Simulation summary

- SiO2 on the polar faces of GaN, O vacancy (charge +2; 2.7 Å into the amorphous SiO2 from the interface at the N face (000-1) of GaN; nearest its centre are O at 1.7 Å, Si at 1.9 Å and O at 2.4 Å) in a stack: PBEsol on HSE06 geometries (remark: atoms' shifts narrowly missed their lab check; one small model of the interface) initial-state Ga 2p binding-energy shift caused by the defect (one atom 3.2 Å from the defect's centre) 1.03 eV, initial-state N 1s binding-energy shift caused by the defect (one atom 3.5 Å from the defect's centre) 0.74 eV, initial-state Si 2p binding-energy shift caused by the defect (one atom 3.8 Å from the defect's centre) 1.59 eV, initial-state O 1s binding-energy shift caused by the defect (one atom 3.9 Å from the defect's centre) 3.02 eV, initial-state Si 2p binding-energy shift caused by the defect (one atom 3.9 Å from the defect's centre) 1.48 eV